gas-phase ion-pair production with cation rearrangement (e⁻ + ZrCl₃(OSiH₃) → ZrCl₃⁻ + SiH₃O⁺ + e⁻) by B2GP-PLYP-D3(BJ)//ωB97X-D3(BJ) (remark: not checked against measurements; a ground state's spin is unsure; spin-contaminated) -> thermodynamic energy threshold E_thr at 0 K 10.66 eV
Ni(111) slab with adsorbed atomic H by r²SCAN+rVV10//rev-vdW-DF2 (remark: the same calculation in rev-vdW-DF2 missed its lab check) -> formation energy E_f with respect to gaseous H₂ -0.60 eV
wurtzite zinc oxide (P6₃mc), P-on-Zn substitution (P_Zn) by r²SCAN -> Bader charge on P for defect charge state q = +3 3.86 e
gaseous PtH⁺, singlet, cation of: platinum monohydride by r²SCAN-D4//ωB97X-D3(BJ) (remark: the ion may have a lower form) -> electronic energy of the triplet state with respect to the singlet state 0.05 eV
amorphous phase of In-Ga-Zn-O with 10:1:1 cation stoichiometry, In atom (bonded to 5 O; 3.89 Å from the defect) at interstitial H (charge +1; as a hydroxyl; nearest metals Ga at 2.4 Å, In at 2.6 Å, In at 2.9 Å, In at 3.1 Å and In at 3.3 Å) by HSE06 on r²SCAN geometries (remark: such values missed their lab check, which had only other elements; a learned potential made the glass; includes a lasting rearrangement of the glass) -> ¹¹⁵In quadrupolar coupling constant C_Q -164 MHz
cubic indium oxide, pair made of an O interstitial and an O interstitial (Oᵢ–Oᵢ), charge 0, C1 symmetry, local vibrational mode: the highest of 2, mainly a stretch of O-O by RPBE at r²SCAN's lattice (remark: its lab check passed, but had no case like this) -> harmonic vibrational frequency 891 cm⁻¹
O(2×1)/Mo(110) with threefold-hollow adsorption at θ_O = 0.5, C atom (bonded to 3 H and O) of intact adsorbed MeOH, adsorbed at an areal density of 0.89/nm² by r²SCAN on r²SCAN+rVV10 geometries -> ground-state q_Bader(C) 0.38 e, Bader atomic charge q(C) in the core-hole final state, hole charge counted -0.68 e, extra electrons in the adsorbate's Bader volumes with the core hole relative to the ground state (overestimate of charge transfer) 0.41
Br in place of one Al atom in the top plane of the Al-terminated RuAl(100) surface by r²SCAN+rVV10 on rescaled rev-vdW-DF2 geometries (remark: the same calculation in rev-vdW-DF2 missed its lab check on pure metals; metastable, as the impurity lies over 1 eV lower away from the site) -> formation energy of substitutional Br on the Al site relative to HBr(g) − 1/2 H₂(g) and Al(s) 2.05 eV, energy change on moving the impurity to this site from an equivalent site 5.8 Å below the surface -2.71 eV
interstitial O in amorphous InGaZnO4 of low density (5.24 g/cm³), charge -2, as an oxide ion, with O bonded to Ga at 1.84 Å, Zn at 1.90 Å, In at 2.14 Å by r²SCAN (remark: a learned potential made the glass) -> harmonic frequency of the defect's highest localized mode with the host clamped 652 cm⁻¹, Bader charge on that O atom -1.30 e
porous organosilicate glass (SiCOH) with a CH3:Si ratio of 2:3 (Si₂₇C₁₈O₄₅H₅₄ model), one He atom, static geometry at the minimum-energy site of one simulation cell, centre 2.83 Å from the closest atom of the guest-free glass, closest contact He···H = 2.83 Å by r²SCAN+rVV10 (remark: the glass is a bond-switching model) -> atoms-in-molecules (AIM) charge on helium -0.01 e, largest atomic displacement u_max (glass atoms only) 0.10 Å, deformation energy of the glass 0.00 eV
Si₀.₅Ge₀.₅(100) 2×1 with a single H bonded to each dimer atom, etch step H(g) → H (on its neighbour Si), with the surface's Ge-Si parted (the first reaction of H• near the Ge-Si dimer bond of (*Si)2(*SiH)GeH), initial bond lengths at one Si site: Si–H 1.49 Å, Si–Ge 2.38, 2.39, 2.44 Å, cell area 1.22 nm² by HSE06-D3(BJ)//r²SCAN+rVV10 (remark: not checked against measurements; one random arrangement of the alloy) -> ΔE_rxn (separated reactants → product) -1.12 eV
gas-phase reaction WO2I2 + SiH4 → WO2HI + SiH3I by transition-state theory on r²SCAN-D4//PBE0-D3(BJ) (remark: not checked against measurements) -> log10 of the pseudo-first-order rate constant in s⁻¹ at 100 Pa of co-reactant and 200 °C -9.5, log10 of the pseudo-first-order rate constant in s⁻¹ at 100 Pa of co-reactant and 300 °C -7.3, log10 of the pseudo-first-order rate constant in s⁻¹ at 100 Pa of co-reactant and 400 °C -5.8